| Compound | Space group | Method | Threshold energy for direct absorption of 1 per micrometer [eV] | Calculated E_onset − E_g [eV] | Threshold energy for direct absorption of 10 per micrometer [eV] | Direct absorption coefficient at 589 nm [per μm] | Theoretical maximum power conversion efficiency of a 0.5 μm thick solar cell from direct absorption [%] |
|---|---|---|---|---|---|---|---|
| RbK₂YCl₆ | R3 | r2SCAN+rVV10 shifted to the HSE06 gap | 6.84 | 0.06 | 6.89 | 0.00 | 0.0 |
| Rb₄As₂S₅ | Cm | r2SCAN+rVV10 shifted to the HSE06 gap | 3.14 | 0.13 | 3.50 | 0.00 | 2.9 |
| Sr₅ZnGa₆S₁₅ | Ama2 | r2SCAN shifted to the HSE06 gap | 3.68 | 0.07 | 4.52 | 0.00 | 0.6 |
| Cs₂TiF₅ | Pmmm | r2SCAN+U shifted to the HSE06 gap | 5.23 | 1.97 | 7.99 | 0.00 | 0.0 |